DFT results

* 6R-TaSe2 (R3m), sheet, 1 layer: PBE density of states within about 0.2 eV of the Fermi level 0.608 states/eV per atom
* Na₂CdPb(110) surface (F4̄3m, No. 216), 5.3-Å-thick slab: LDA (remark: doubtful) density of states within about 0.2 eV of the Fermi level 0.153 states/eV per atom